With vdW-DF3-opt1, we obtain for BaNa2SnS2Se2 in C2 a calculated energy band gap of 2.00 eV.
With r2SCAN+rVV10, we obtain for trigonal SnSe in P3m1 a calculated density of 5.397 g/cm³, a nearest-neighbor distance averaged over all atoms of 2.749 Å, a cell parameter a of 3.925 Å, a unit-cell parameter c of 4.559 Å and a mean bond length between the Se site and its 3 nearest neighbours of 2.749 Å. As measured, SnSe (Pnma) has a density of 6.13 g/cm³.